ωB97X-D3(BJ) run on the gas-phase ligand exchange Ni(tmeda)Cl2 + Al(C2H5)3 → Ni(tmeda)(C2H5)Cl + Al(C2H5)2Cl, tmeda: tetramethylethylenediamine (remark: a ground state's spin is unsure) finished: r_Ni–C (new bond in product 1) = 1.99 Å, Mayer bond order (MBO) of the newly formed Ni–C bond in the first product = 0.94, Hirshfeld partial charge on the Ni atom of the first product = 0.24 e